First-principles data

RPBE predicts that Si2H6 on clean Ru(0001) (coverage 0.99 per nm², reacted: split into Si2H2 (on Ru) and 4 × H (on Ru), 4 Si-H bonds opened) has a shortest bond from adsorbate Si to surface Ru of 2.35 Å.